Computed values

We ran rev-vdW-DF2 on H2 adsorbed on Al-terminated RuAl(100) precovered with 3.7 N(CH3)2 per nm² (1.07 nm² cell) (remark: the layer rearranges into a lower form than its reference) and found that its H-H bond length within the adsorbate is 0.75 Å.
When a free-standing 3.66 nm thick (001) film of Al3 Zr1 (space group I4/mmm) (D0_23, 25 layers, both faces aluminum-terminated, cutting plane 2.14 Å above the next aluminum/zirconium layer) is calculated with PBEsol on rescaled r²SCAN geometries (remark: this method missed its lab check on elements' work functions), the work function is 4.20 eV.
When O1 Zn1 (space group P6$_{3}$mc) (hexagonal wurtzite, compressive loading parallel to [0001], cell otherwise free to deform) is calculated with DFT (r2SCAN) (remark: on a coarse k-mesh that may miss the band edges), the band gap (at r2SCAN's highest stress) is 1.37 eV.
When polar orthorhombic (Pca21) ZrO2 with Er on 6.25% of the cation sites and compensating vacancies on 1.56% of the O sites ((001) film at -2% biaxial strain, one quasi-random Zr30Er2O63 cell, uniform polarization reversal through the tetragonal structure) is calculated with DFT (r2SCAN) (remark: not checked against measurements), the switching barrier is 31.8 meV per formula unit, the energy of the reversed state relative to the start, with the dopants left in place is 14.3 meV per formula unit and the spontaneous polarization (half the charge switched along c) is 52.7 μC/cm².
When HCl adsorbed on Si-terminated IrSi(011) (axes b < a < c) precovered with 12.7 F per nm² (1.57 nm² cell) is calculated with RPBE//rev-vdW-DF2 (remark: the same calculation in rev-vdW-DF2 missed its lab check on clean surfaces; the surface itself rearranges; the layer rearranges into a lower form than its reference; the layer has a lower arrangement that the search missed; the search may have missed a lower arrangement of the layer; may include a further rebuilding of the surface; the layer is metastable), the adsorption energy (negative if bound) is 0.02 eV and the change in adsorption energy from the clean surface (positive if weaker) is 0.02 eV.
We ran hybrid DFT (HSE06) on the Ga–C complex (Ga$_{Al}$–C$_{O}$) in sapphire (Al$_{2}$O$_{3}$) (charge 0, spin 1, about C1 symmetry, nucleus: O with 4 Al at 1.86 to 1.99 Å, 2.73 Å from the atom with the most spin, mean of 2 alike) and found that its net p spin on the atom (in its PAW sphere) is 0.029 electrons.
When monoclinic (P21/c) ZrO$_{2}$ with Y on 3.12% and Gd on 3.12% of cation sites and compensating vacancies on 1.56% of O sites (stress-free, Zr$_{30}$YGdO$_{63}$ SQS supercell, one configuration) is calculated with r²SCAN+rVV10, the mean static permittivity (at fixed strain) is 19.4, the lowest principal static permittivity (at fixed strain) is 16.3, the middle principal static permittivity (at fixed strain) is 20.1 and the highest principal static permittivity (at fixed strain) is 21.7.
When the Cl–As complex (Cl$_{C}$–As$_{Si}$) in 4H-SiC (h site of Si, k site of C, net magnetization 0 μB in the +2 charge state and 1 μB in the +1 charge state, +1 charge state in a metastable structure) is calculated with DFT (r2SCAN) (remark: such barriers missed their lab check, and real ones can be far lower), the classical capture barrier from the configuration-coordinate curves (hole capture at charge +1) is 1.07 eV and the Marcus capture barrier (hole capture at charge +1) is 0.97 eV.
We ran hybrid DFT (HSE06) on Be on Al's site next to Ge on Al's site in wurtzite AlN (space group P63mc) (charge +1, spin 1/2, about C1 symmetry, nucleus: Ge with 4 N at 1.87 to 1.88 Å, part of the defect, 3.75 Å from the atom with the most spin) (remark: the isotropic part lacks core polarization) and found that its principal ⁷³Ge hyperfine value (smallest in size) is 0.37 MHz, its principal ⁷³Ge hyperfine value (middle in size) is 0.53 MHz and its principal ⁷³Ge hyperfine value (largest in size) is 0.57 MHz.
When a Zn atom (bonded to 4 O; 3.89 Å from the defect) at two interstitial H from a split H2 (charge 0; as one H on metal and a hydroxyl; the metals nearest to either H are Zn at 1.6 Å, Zn at 2.4 Å, Zn at 2.5 Å, In at 2.6 Å and In at 2.7 Å) in a-InZnO (In:Zn = 1:5) is calculated with LAK on r²SCAN geometries (remark: such values missed their lab check; a learned potential made the glass; includes a lasting rearrangement of the glass; the sign means little, as η is near 1), the quadrupole coupling C_Q of ⁶⁷Zn is 12.6 MHz.
When Co(tmeda)Cl2 adsorbed on Si-terminated CoSi2(111) precovered with 6.1 I per nm² (1.49 nm² cell, tmeda: tetramethylethylenediamine) is calculated with rev-vdW-DF2 (remark: an adsorbed state may be short-lived), the net Bader charge on the adsorbate is 0.06 e, the work function change on adsorption is -0.91 eV and the highest harmonic wavenumber of the adsorbate is 3066 cm-1.
We ran transition-state theory on RPBE//r²SCAN+rVV10 on the reaction SH* → S* + H* (decomposition of an adsorbed fragment; the group's H moves to a surface Sb atom that is three or more bonds from its site, and its S atom bonds to a surface Sb atom that is bonded to its site) at two bonded surface atoms (Ga-SH and Sb-H) on otherwise adsorbate-free GaSb(110) surface (A = 1.58 nm² per surface cell) (remark: r2SCAN+rVV10 missed its lab check on barriers) and found that its log10 of the rate constant of crossing the barrier in s⁻¹ (400 °C) is 0.2, its log10 of the rate constant of crossing the barrier in s⁻¹ (550 °C) is 2.5 and its log10 of the rate constant of crossing the barrier in s⁻¹ (700 °C) is 4.0.
When a Zn atom (bonded to 4 O; to 5 O without the defect; 2.23 Å from the defect) at an O vacancy with one H 4.4 Å away (charge -1; as H on metal; the missing O was bonded to 2 In and 2 Zn; the metals nearest to the vacant site are In at 1.8 Å, In at 2.0 Å, Zn at 2.2 Å, Zn at 3.2 Å and In at 3.5 Å) in a-InZnO (In:Zn = 2:1) is calculated with DFT (r2SCAN) (remark: not checked against measurements; a learned potential made the glass; the structure isn't a minimum in HSE06; it may ionize in a larger cell; metals trap two of the electrons, and in HSE06 such forms are almost never as stable as charge +1; without the cell's charged background, about 0.2 eV higher per unit of positive charge; with the core hole its sign may differ), the initial-state Zn 1s binding-energy shift (relative to its element's mean in the defect-free film) is 0.44 eV and the initial-state Zn 1s binding-energy shift (relative to the same atom without the defect) is 0.63 eV.
We ran harmonic transition-state theory on r²SCAN+rVV10//rev-vdW-DF2 on the reaction Ir(EtCp)(chd)* + H* → Ir(chd)* + EtCpH* on Ir(211) precovered with 5.5 H per nm² (1.82 nm² cell, EtCpH: 1-ethylcyclopentadiene, chd: 1,3-cyclohexadiene) (remark: the same calculation in rev-vdW-DF2 missed its lab check on clean surfaces' barriers; an adsorbate's ring lies on the surface, and has nearly left its metal; may be too fast, as any rise to the separated fragments isn't counted) and found that its log10 of the forward rate constant in s⁻¹ (200 °C, per site at unit coverages) is -6.5, its log10 of the forward rate constant in s⁻¹ (300 °C, per site at unit coverages) is -2.9 and its log10 of the forward rate constant in s⁻¹ (400 °C, per site at unit coverages) is -0.4.
We ran transition-state theory on r²SCAN+rVV10 on the etch step (*N)2(*NH)SiF + HF(g) → (*N)(*NH)SiF2 + *NH (HF breaking the Si-N back bond (to *N)) on β-Si3N4(0001) with 6.0 F and 6.0 NH per nm² (1.50 nm² cell) (remark: this method missed its lab check on barriers) and found that its log10 of the rate of crossing the barrier in s⁻¹ (from the gas at 1 Torr, per free site, 25 °C) is -11.9, its log10 of the rate of crossing the barrier in s⁻¹ (from the gas at 1 Torr, per free site, 250 °C) is -5.9, its log10 of the rate of crossing the barrier in s⁻¹ (from the gas at 1 Torr, per free site, 600 °C) is -2.7, its log10 of the rate constant of crossing the barrier in s⁻¹ (from the adsorbed state, 25 °C) is -5.9 and its log10 of the rate constant of crossing the barrier in s⁻¹ (from the adsorbed state, 250 °C) is 1.3.
When a Rh atom occupying an Al lattice site (Rh$_{Al}$) in ordered Ga$_{0.25}$Al$_{0.75}$P (space group P-43m) (ordered alloy) is calculated with r²SCAN with HSE06 band edges, the zero phonon line (hole capture at charge -1) is 1.36 eV, the relaxation energy (hole capture at charge -1) is 0.19 eV, the mean phonon energy (hole capture at charge -1) is 34 meV, the lower bound on the Huang Rhys factor (hole capture at charge -1) is 5.6, the classical barrier to nonradiative capture (hole capture at charge -1) is 1.77 eV and the emission width at 300 K (hole capture at charge -1) is 0.25 eV.